{"compound": "Ac2(CN2)NCl", "space_group": "Cmmm", "method": "DFT-r2SCAN", "electron mass (along c) [m_e]": 0.71, "electron mass (along a) [m_e]": 0.76, "electron mass (along b) [m_e]": 4.8}
{"compound": "La6SiAs2Te3", "space_group": "C2/m", "method": "r2SCAN+rVV10", "mean Bader charge (La) [e]": 1.58, "mean Bader charge (Si) [e]": -1.93, "mean Bader charge (As) [e]": -1.78, "mean Bader charge (Te) [e]": -1.34}
{"compound": "Rb2Pd(IO3)6", "space_group": "R-3", "method": "DFT-r2SCAN", "electrons per atom (filled shells, Rb 4p)": 6.0, "band centre from the valence band top (filled shells, Rb 4p) [eV]": -7.95, "electrons per atom (filled shells, Pd 4d)": 7.9, "band centre from the valence band top (filled shells, Pd 4d) [eV]": -3.43, "electrons per atom (filled shells, I 5p)": 2.3, "band centre from the valence band top (filled shells, I 5p) [eV]": -4.88}
{"compound": "FeSb2O3Br2", "space_group": "P-1", "method": "r2SCAN+U+rVV10 shifted to the HSE06 gap", "refractive index at 589 nm (at 32° from c)": 2.15, "refractive index at 589 nm (at 22° from b)": 2.29, "refractive index at 589 nm (at 29° from a)": 2.46}
{"compound": "Ba4RhAu", "space_group": "P21/c", "method": "DFT-r2SCAN", "plasma frequency [eV]": 1.76, "rms Fermi velocity [×10⁵ m/s]": 3.69, "resistivity times mean free path [×10⁻¹⁶ Ω m²]": 60.6, "lowest plasma frequency [eV]": 1.68, "highest plasma frequency [eV]": 1.80, "resistivity times mean free path along best axis [×10⁻¹⁶ Ω m²]": 57.1}
{"compound": "ScPd2AgAl2", "space_group": "P-3m1", "method": "DFT-r2SCAN", "field gradient Vzz (Sc) [×10²¹ V/m²]": -2.18, "field gradient's asymmetry (Sc)": 0.00, "quadrupole coupling size (Sc) [MHz]": 11.6, "highest NQR line (Sc) [MHz]": 2.48, "field gradient Vzz (Pd) [×10²¹ V/m²]": 5.16, "field gradient's asymmetry (Pd)": 0.00}
{"compound": "TlPuF4", "space_group": "P4/mmm", "method": "DFT-r2SCAN", "nearest neighbours (Pu–F) [Å]": 2.40, "nearest neighbours (Tl–F) [Å]": 2.83}
{"compound": "AuSb2H4F16", "space_group": "P-1", "method": "r2SCAN+rVV10", "magnetisation [T]": 0.042}